First-principles data

Cu₂BiSbS₂Cl₄ (Amm2) by r²SCAN → enthalpy of formation -0.68 eV/atom
ordered Cd₀.₅Mg₀.₅Se (P3m1) by r²SCAN → enthalpy of formation -1.11 eV/atom
WMo₃TiC₅ (Amm2) by MS-PBEl (remark: doubtful: it includes the strain energy of another functional's geometry) → enthalpy of formation -0.08 eV/atom
Ga₅In₃N₇As (P3m1) by r²SCAN (remark: doubtful: it includes the strain energy of another functional's geometry) → enthalpy of formation -0.25 eV/atom
CH₃BrClF (Pnma) by r²SCAN+D3(BJ) → enthalpy of formation -0.45 eV/atom
IrPt (R-3m) by RPA@r²SCAN (remark: doubtful: it includes the strain energy of another functional's geometry) → enthalpy of formation 0.07 eV/atom
HfZrFe₇ (Cm) by MACE-MPA-0 (machine-learned potential) → enthalpy of formation -0.17 eV/atom
Sr2Pt4AgAs3 (P-4m2) by GGA-PBEsol → enthalpy of formation -0.66 eV/atom
Ti₄N (Cmce) by r²SCAN → enthalpy of formation -0.88 eV/atom
YCu₂Al₃ (P6/mmm) by HSE (remark: doubtful: it includes the strain energy of another functional's geometry) → enthalpy of formation -0.48 eV/atom
LaNiSn (P63/mmc) by r²SCAN (remark: doubtful: it relaxed to a cell whose proportions differ from the given one's by over 8%) → enthalpy of formation -0.62 eV/atom
ScNiLiAl (F-43m) by GGA-PBEsol → enthalpy of formation -0.45 eV/atom